{"compound": "clean Ta(110)", "system": "surface Ta atom (bonded to 10 Ta, and to N of the adsorbate; 0.3 Å above the adsorbate-free surface's top heavy atom; one of 2 alike) beside reacted SiH(NMe2)3 (split into C6H18N3Si (on Ta) and H (on Ta)), coverage 0.81 per nm²", "method": "PBEsol ΔSCF on r2SCAN+rVV10 geometries", "remark": "its lab check passed, but had no case like this; other products may be lower", "core-level Ta 4f7/2 binding energy (from the Fermi level, calibrated to one measured line) [eV]": 22.20, "core-level Ta 4f7/2 binding-energy shift (relative to the substrate's own line) [eV]": 0.64}